DFT results

Formula; Case; Theory; Remark; Decadic logarithm of the uptake rate ratio r(Ru(0001))/r(Ta2O5) at 150 °C; Decadic logarithm of the uptake rate ratio r(Ru(0001))/r(Ta2O5) at 250 °C; Decadic logarithm of the uptake rate ratio r(Ru(0001))/r(Ta2O5) at 350 °C
clean (0001) surface of ruthenium in comparison with amorphous Ta2O5 bearing 4.7 OH per square nanometer; initial uptake of dicarbonyl(cyclopentadienyl)(ethyl)ruthenium with no inhibitor, under 10 Pa of precursor; transition-state theory on r²SCAN+rVV10 (no better than guessing on published processes); "this method missed its lab check on sticking probabilities; first steps on ideal surfaces, not a film's selectivity; one patch of a glass that a learned potential made; the slab has a lower form; this approach missed its lab check on selectivity; uptake on Ru(0001) may be too high"; 5.5; 5.6; 5.6